Calculated properties

[DD-PBE0 on HSE06 geometries] alpha-GaN, lithium–phosphorus defect pair (Li_Ga–P_N), charge +1, spin 1/2, about C1 symmetry, nucleus: Ga with 4 N at 1.92 to 2.00 Å, 3.03 Å from the atom with the most spin (remark: this charge is never the stable one): quadrupole coupling eQVzz/h of ⁶⁹Ga = 21.2 MHz, net spin on the atom (in its Voronoi cell) = 0.002 electrons